LAK on r2SCAN geometries predicts that an In atom (with a share of the trapped electrons; neighbours O at 2.16, 2.17 and 2.22 Å; nearest metal In at 3.04 Å; 2.89 Å from the defect) at interstitial H (charge -1; as a hydroxyl; nearest metals Ga at 2.4 Å, Zn at 2.5 Å, In at 2.6 Å, In at 2.8 Å and In at 2.9 Å) in amorphous multicomponent oxide with In, Ga and Zn cations in a mole ratio of 3:1:1 (remark: such values missed their lab check, which had only other elements; a learned potential made the glass; it may ionize in a larger cell; metals trap two of the electrons, and in HSE06 such forms are almost never as stable as charge +1; includes a lasting rearrangement of the glass) has a nuclear quadrupole interaction constant C_Q(¹¹⁵In) of -172 MHz and a quadrupolar asymmetry of 0.75.
r2SCAN predicts that an In atom (bonded to 5 O; 3.21 Å from the defect) at interstitial H (charge -1; as H on metal; nearest metals Ga at 1.7 Å, In at 1.9 Å, In at 2.9 Å, In at 3.2 Å and Ga at 3.6 Å) in amorphous In-Ga oxide (In:Ga = 2:1) (remark: such values missed their lab check, which had only other elements; a learned potential made the glass; usually not the lowest form at this charge) has a nuclear quadrupole interaction constant C_Q(¹¹⁵In) of 266 MHz and a quadrupolar asymmetry of 0.57.
LAK on r2SCAN geometries predicts that an In atom (bonded to 6 O; 2.82 Å from the defect) at an O vacancy holding two H (charge +2; as one H on metal and a hydroxyl; the missing O was bonded to 2 In and 1 Ga; nearest metals Ga at 1.8 Å, In at 2.1 Å, In at 2.5 Å, Ga at 2.9 Å and Zn at 3.1 Å) in amorphous multicomponent oxide with In, Ga and Zn cations in a mole ratio of 2:3:1 (remark: such values missed their lab check, which had only other elements; a learned potential made the glass) has a nuclear quadrupole interaction constant C_Q(¹¹⁵In) of 214 MHz.
HSE06 on r2SCAN geometries gives an In atom (bonded to 5 O and 1 H; to 5 O without the defect; 2.31 Å from the defect) at an O vacancy holding two H (charge 0; as two H on metals; the missing O was bonded to 2 In and 1 Ga; nearest metals In at 1.8 Å, In at 2.1 Å, Ga at 2.9 Å, In at 3.2 Å and In at 3.5 Å) in amorphous multicomponent oxide with In, Ga and Zn cations in a mole ratio of 10:1:1 (remark: such values missed their lab check, which had only other elements; a learned potential made the glass) a nuclear quadrupole interaction constant C_Q(¹¹⁵In) of -199 MHz.
LAK on r2SCAN geometries predicts that an In atom (bonded to 5 O; 2.12 Å from the defect) at an O vacancy (charge +2; the missing O was bonded to 2 In and 1 Zn; nearest metals In at 2.1 Å, Zn at 2.2 Å, In at 2.3 Å, Zn at 2.6 Å and Zn at 3.2 Å) in amorphous In-Zn-O with In:Zn = 1:2 (remark: such values missed their lab check, which had only other elements; a learned potential made the glass; the sign means little, as η is near 1) has a nuclear quadrupole interaction constant C_Q(¹¹⁵In) of 247 MHz.
HSE06 on r2SCAN geometries predicts that an In atom (bonded to 5 O; 2.43 Å from the defect) at an O vacancy (charge +2; the missing O was bonded to 3 In and 1 Zn; nearest metals Zn at 2.1 Å, In at 2.4 Å, In at 2.5 Å, In at 3.0 Å and Zn at 3.7 Å) in amorphous In-Zn-O with In:Zn = 2:1 (remark: such values missed their lab check, which had only other elements; a learned potential made the glass; includes a lasting rearrangement of the glass) has a nuclear quadrupole interaction constant C_Q(¹¹⁵In) of 317 MHz.
HSE06 on r2SCAN geometries gives an In atom (bonded to 4 O and 1 H; to 4 O without the defect; 2.01 Å from the defect) at interstitial H (charge -1; as H on metal; nearest metals Zn at 1.8 Å, In at 2.0 Å, In at 3.3 Å, In at 3.3 Å and In at 3.4 Å) in amorphous In-Zn-O with In:Zn = 5:1 (remark: such values missed their lab check, which had only other elements; a learned potential made the glass; usually not the lowest form at this charge) a nuclear quadrupole interaction constant C_Q(¹¹⁵In) of -221 MHz.
r2SCAN predicts that an In atom (bonded to 6 O at 2.12 to 2.30 Å) in amorphous multicomponent oxide with In, Ga and Zn cations in a mole ratio of 5:1:6 (defect-free, quenched sample 5) (remark: such values missed their lab check, which had only other elements; a learned potential made the glass) has a nuclear quadrupole interaction constant C_Q(¹¹⁵In) of 126 MHz and a quadrupolar asymmetry of 0.60.
HSE06 on r2SCAN geometries gives an In atom (with a share of the trapped electrons; neighbours O at 2.08, 2.18 and 2.24 Å; nearest metal In at 2.97 Å; 1.56 Å from the defect) at an O vacancy (charge 0; the missing O was bonded to 3 In; nearest metals In at 1.6 Å, In at 2.2 Å, In at 2.6 Å, In at 2.8 Å and Ga at 3.0 Å) in amorphous In-Ga-O with In:Ga = 3:1 (remark: such values missed their lab check, which had only other elements; a learned potential made the glass) a nuclear quadrupole interaction constant C_Q(¹¹⁵In) of -307 MHz and a quadrupolar asymmetry of 0.46.
r2SCAN predicts that an In atom (bonded to 6 O; 3.46 Å from the defect) at interstitial H (charge -1; as H on metal; nearest metals Ga at 1.5 Å, Ga at 2.2 Å, Ga at 2.6 Å, Ga at 3.2 Å and Ga at 3.3 Å) in amorphous In-Ga-O with In:Ga = 1:5 (remark: such values missed their lab check, which had only other elements; a learned potential made the glass; usually not the lowest form at this charge) has a nuclear quadrupole interaction constant C_Q(¹¹⁵In) of 240 MHz and a quadrupolar asymmetry of 0.14.
LAK on r2SCAN geometries gives an In atom (bonded to 5 O; to 6 O without the defect; 3.81 Å from the defect) at interstitial H (charge -1; as a hydroxyl; nearest metals Ga at 2.3 Å, Zn at 2.6 Å, In at 2.7 Å, Ga at 2.7 Å and Ga at 3.0 Å) in amorphous multicomponent oxide with In, Ga and Zn cations in a mole ratio of 3:2:1 (remark: such values missed their lab check, which had only other elements; a learned potential made the glass; it may ionize in a larger cell; metals trap two of the electrons, and in HSE06 such forms are almost never as stable as charge +1) a nuclear quadrupole interaction constant C_Q(¹¹⁵In) of 130 MHz.
LAK on r2SCAN geometries predicts that an In atom (bonded to 5 O; 3.81 Å from the defect) at interstitial H (charge -1; as a hydroxyl; nearest metals In at 2.6 Å, In at 2.6 Å, In at 2.7 Å, Ga at 3.1 Å and In at 3.1 Å) in amorphous multicomponent oxide with In, Ga and Zn cations in a mole ratio of 4:1:1 (remark: such values missed their lab check, which had only other elements; a learned potential made the glass; metals trap two of the electrons, and in HSE06 such forms are almost never as stable as charge +1; includes a lasting rearrangement of the glass) has a nuclear quadrupole interaction constant C_Q(¹¹⁵In) of 285 MHz.
LAK on r2SCAN geometries predicts that an In atom (bonded to 4 O and 1 H; to 5 O without the defect; 1.84 Å from the defect) at interstitial H (charge -1; as H on metal; nearest metals Ga at 1.7 Å, In at 1.8 Å, Ga at 2.7 Å, In at 3.1 Å and Ga at 3.3 Å) in amorphous In-Ga-O with In:Ga = 1:1 (remark: such values missed their lab check, which had only other elements; a learned potential made the glass; usually not the lowest form at this charge; includes a lasting rearrangement of the glass) has a nuclear quadrupole interaction constant C_Q(¹¹⁵In) of -264 MHz.
HSE06 on r2SCAN geometries predicts that an In atom (bonded to 6 O at 2.10 to 2.35 Å) in amorphous In-Zn-O with In:Zn = 1:1 (defect-free, quenched sample 6) (remark: such values missed their lab check, which had only other elements; a learned potential made the glass) has a nuclear quadrupole interaction constant C_Q(¹¹⁵In) of 254 MHz.
r2SCAN gives an In atom (bonded to 6 O; 3.76 Å from the defect) at an O vacancy holding one H (charge -1; as H on metal; the missing O was bonded to 2 In and 2 Zn; nearest metals Zn at 1.8 Å, Zn at 2.0 Å, In at 2.1 Å, In at 2.6 Å and Zn at 3.8 Å) in amorphous InGaZnO4 (remark: such values missed their lab check, which had only other elements; a learned potential made the glass; it may ionize in a larger cell; metals trap two of the electrons, and in HSE06 such forms are almost never as stable as charge +1) a nuclear quadrupole interaction constant C_Q(¹¹⁵In) of 165 MHz and a quadrupolar asymmetry of 0.80.
HSE06 on r2SCAN geometries predicts that an In atom (bonded to 6 O; 2.68 Å from the defect) at interstitial H (charge +1; as a hydroxyl; nearest metals In at 2.6 Å, In at 2.6 Å, In at 2.6 Å, In at 2.7 Å and In at 2.8 Å) in In2O3 (amorphous) (remark: such values missed their lab check, which had only other elements; a learned potential made the glass) has a nuclear quadrupole interaction constant C_Q(¹¹⁵In) of -268 MHz.